Calculated properties

Calculations on the reaction O-H* + HfCl4 → O-HfCl3* + HCl at a full inhibitor layer of CF3COOH (bound by CF3COOH + OH* → C2O2F3* + H2O; 3.4 per nm²) on amorphous SiO₂ surface bearing 4.1 OH groups per nm² (supercell area of 1.45 nm²) with r2SCAN+rVV10 (remark: one patch of a glass that a learned potential made; the slab has a lower form) yield a reacting H-Cl distance at the transition state of 1.33 Å, a reacting Hf-O distance at the transition state of 2.16 Å, a reacting O-H distance at the transition state of 1.72 Å and a reacting Hf-Cl distance at the transition state of 2.76 Å.

Calculations on O_i defect in amorphous In-Ga-Zn oxide, cation ratio In:Ga:Zn = 3:1:1 (EF = Ec, μ = ½E(O₂), O_a–O_b peroxo species when q = 0, r(O_a–Ga) = 2.08 Å, r(O_a–In) = 2.11 Å, r(O_b–In) = 2.18, 2.24, 2.43 Å) with DD-PBE0 (remark: a learned potential made the glass; not checked against measurements, and a related check on crystals missed; one site in one model) yield an E_f (q = 0) of 1.09 eV and an E_f (q = -2) of -1.49 eV.

Calculations on an adsorbed silicon atom on the Si-terminated surface of (021)-oriented C49 TiSi₂ (bulk-terminated surface) with r²SCAN (remark: not checked against measurements; a lower path may exist; another, rearranged cut of this plane is lower; this ideal face wouldn't be stable in equilibrium) yield an attempt frequency ν0 (Vineyard) across [100] of 4.1 THz and a magnitude of the imaginary frequency at the saddle point, across [100] of 2.7 THz.

Calculations on gaseous PtO(CH3)2(cod) (cod: 1,5-cyclooctadiene) with ωB97M-V//ωB97X-D3(BJ) (remark: a species has a lower, rearranged form) yield a ΔE(singlet → triplet) of 39.8 kJ/mol.